Compound & Symmetry & Method & VRH shear modulus G [GPa] & Modulus of elasticity (Hill average) [GPa] & Elastic tensor component C$_{11}$ [GPa] & Elastic tensor component C$_{12}$ [GPa] & Elastic tensor component C$_{13}$ [GPa] & Elastic tensor component C$_{33}$ [GPa] \\
\hline
AgScGeO4 & No. 82 & MACE-MPA-0 (machine-learned potential) & 16.65 & 44.90 & 66.19 & 35.34 & 42.24 & 76.19 \\
intermetallic Mg$_2$ScPb & P4/mmm & PET-OMAD-S (machine-learned potential) & 31.72 & 76.97 & 83.63 & 42.59 & 19.97 & 75.09 \\